Simulation summary

alpha-Al<sub>2</sub>O<sub>3</sub>, pair made of carbon substituting for aluminum and hydrogen at an interstitial site (C<sub>Al</sub>–H<sub>i</sub>), charge -1, spin 1/2, about C1 symmetry, nucleus: Al with 6 O at 1.84 to 2.13 Å, 3.08 Å from the atom with the most spin | r2SCAN on HSE06 geometries (remark: this charge is never the stable one) | e²qQ/h of ²⁷Al 4.97 MHz | atomic spin population (Voronoi partitioning) 0.004 electrons